Simulation summary

formula	symmetry	system	method	remark	result
LiLa2AuO2Se2	P-4m2	-	DFT-HSE06	-	calculated width of the largest electronic gap close to E<sub>F</sub> 2.173 eV; calculated E<sub>gap</sub> (HOMO-LUMO) 2.173 eV
In<sub>5</sub>P<sub>3</sub>S<sub>3</sub>	Pm, monoclinic	Tl<sub>In</sub> (next to 1 P and 3 S), on 1 of 15 sublattice sites	DFT-HSE06	-	calculated width of the largest electronic gap close to E<sub>F</sub> 1.641 eV; calculated E<sub>gap</sub> (HOMO-LUMO) 1.641 eV
Mg<sub>2</sub>CdZn<sub>4</sub>O<sub>7</sub>	R3m, rhombohedral	neutral v<sub>Zn</sub> (site 3 of 4), simulation box of 42 atoms	vdW-DF-cx	doubtful: the moment doesn't fit the electron count, so bands are partly filled on this k-mesh	calculated width of the largest electronic gap close to E<sub>F</sub> 0.425 eV; calculated E<sub>gap</sub> (HOMO-LUMO) 0.000 eV
MoPt7N16	P1	close pair	DFT-HSE06	-	calculated width of the largest electronic gap close to E<sub>F</sub> 0.525 eV; calculated E<sub>gap</sub> (HOMO-LUMO) 0.525 eV; total magnetization of the cell 2 μB; maximum atom-resolved spin moment 0.658 μB
BeCdSe<sub>2</sub>	P-4m2, tetragonal	neutral v<sub>Be</sub>, simulation box of 32 atoms	PBEsol+D3	-	calculated width of the largest electronic gap close to E<sub>F</sub> 1.454 eV; calculated E<sub>gap</sub> (HOMO-LUMO) 0.000 eV
Zn<sub>2</sub>VO<sub>4</sub>	Imma, orthorhombic	Ga<sub>Zn</sub> (6-fold site), on 1 of 8 sublattice sites	r2SCAN50	doubtful	calculated width of the largest electronic gap close to E<sub>F</sub> 1.629 eV
Cs2RbK2CuSb2	R-3m	-	DD-RSH-CAM	-	calculated width of the largest electronic gap close to E<sub>F</sub> 1.837 eV; calculated E<sub>gap</sub> (HOMO-LUMO) 1.837 eV
Tl<sub>4</sub>ZrTe<sub>4</sub>	C2/m, monoclinic	I<sub>Te</sub> (next to 4 Tl and 2 Zr), on 1 of 12 sublattice sites	DFT-HSE06	-	calculated width of the largest electronic gap close to E<sub>F</sub> 0.939 eV; calculated E<sub>gap</sub> (HOMO-LUMO) 0.000 eV